Computed values

cubic ScAuZnIn (F-43m, No. 216) | r²SCAN | conduction-electron mean free path at room temperature: 8.062 nm
cubic Li3Ga (Fm-3m, No. 225), on the lattice of Li3Au | r²SCAN | conduction-electron mean free path at room temperature: 7.176 nm
Sr3InO (Pm-3m) | r²SCAN | conduction-electron mean free path at room temperature: 3.810 nm
hexagonal BaY (P-6m2, No. 187) | GGA-PBEsol | conduction-electron mean free path at room temperature: 1.626 nm
TiNbSi2 (Immm), on the lattice of TiVSi2 | GGA-PBEsol | conduction-electron mean free path at room temperature: 5.423 nm
orthorhombic Zr3Ir2NiZnAl2 (Amm2, No. 38), on the lattice of Ti3Ir2NiZnAl2 | r²SCAN | conduction-electron mean free path at room temperature: 5.660 nm
cubic TiZrZn2 (Fm-3m, No. 225) | r²SCAN (remark: doubtful) | conduction-electron mean free path at room temperature: 17.95 nm
cubic ZnCd2 (Fm-3m, No. 225), on the lattice of ZnSn2 | r²SCAN | conduction-electron mean free path at room temperature: 7.270 nm